DFT results

VHf2SeS5 (space group Cm), at 3 GPa | rVV10+SOC | average DOS within approximately ±0.2 eV of the Fermi level: 0.474 states/eV per atom | largest atomic spin magnetic moment: 1.133 μB | maximum absolute site-resolved orbital moment m_orb: 0.021 μB
ScPt2Cd (space group P4/mmm, No. 123), pressurized to 5 GPa | DFT-r2SCAN | calculated energy band gap: 0.00 eV
lead-tin yellow type I (space group I4/mmm, No. 139), pressurized to 3 GPa | DFT-PBEsol | reflectance at 589 nm: 27.23 % | real part of the complex refractive index at 589 nm: 3.179 | extinction coefficient k at 589 nm: 0.087 | real part of the complex refractive index at 193 nm: 1.980 | extinction coefficient k at 193 nm: 1.907; vs measured: Pb2SnO4 (lead-tin yellow type I, P42/mbc) at ambient pressure: refractive index 2.29 (at 589 nm)
CuHgTlTe3 (space group Cm) | DFT-PBEsol | bulk modulus B: 44 GPa
Sc3GaAl2N6 (space group Cm, No. 8), under uniaxial strain of +0.8% in the [001] direction | AM05 | calculated energy band gap: 2.28 eV
FeGeO2 (space group P4/nmm, No. 129) | rev-vdW-DF2 (remark: not the ground state) | total magnetic moment per atom: 0.83 μB per atom
AsAt3 (space group R-3, No. 148) | rev-vdW-DF2 | bulk modulus B: 15 GPa
Ag6Cu2Zn (space group Fmmm, No. 69) | DFT-r2SCAN | ρ_calc: 9.932 g/cm3 | avg. NN distance rNN: 2.690 angstrom | lattice parameter a: 4.077 angstrom | b-axis length: 11.34 angstrom | c: 12.15 angstrom | average nearest-neighbor distance at the 12-coordinate Ag site: 2.832 angstrom
Cu2ZnPbS4 (space group I-42m, No. 121) | PET-OMat-S (machine-learned potential) | bulk modulus B: 63 GPa
La4Pd3Li (space group Pmm2) | DFT-r2SCAN | mean atomic volume: 26.4 Å^3/atom
La7YO12 (space group Pm, No. 6), pressurized to 6 GPa | DFT-HSE06 | calculated energy band gap: 3.65 eV
RuNi2Si2 (space group I4/mmm, No. 139) | WC | average DOS within approximately ±0.2 eV of the Fermi level: 0.445 states/eV per atom
FeTaNbO6 (space group Cm, No. 8), parallel spin alignment | TASK | total magnetic moment per atom: 0.44 μB per atom
CrPt6Pb (space group P4/mmm, No. 123) | OFR2 | calculated energy band gap: 0.00 eV
NaAlSe2 (space group I-42d, No. 122) | DFT-r2SCAN | me*: 0.24 m_e
B4 magnesium selenide, -2.25% uniaxial deformation along [1-100], cell otherwise fixed | DFT-PBEsol | lowest optical-branch frequency at the BZ center (negative for an imaginary mode): 50.01 cm-1 | average electronic part of the relative permittivity: 4.728 | directionally averaged long-wavelength refractive index: 2.174; vs measured: unstrained MgSe (phase not stated): refractive index 2.44 (at 589 nm); unstrained MgSe (rock salt, Fm-3m): electronic permittivity 5.9